DFT results

We ran harmonic phonons (r2SCAN, with PBEsol+U's Born charges) on copper nickel tin oxide (Cu₂NiSnO₄) (No. 10) and found that its zero-point energy by r2SCAN is 61.8 meV per atom, its top of the phonon spectrum by r2SCAN is 737 cm⁻¹, its lowest phonon among the waves that double the cell (negative if imaginary) by r2SCAN is 44 cm⁻¹, its ratio of the lowest phonon gap's upper edge to its lower (1 if there is no gap) by r2SCAN is 1.08 and its harmonic heat capacity per volume at 298 K by r2SCAN is 2.68 MJ/(m³·K).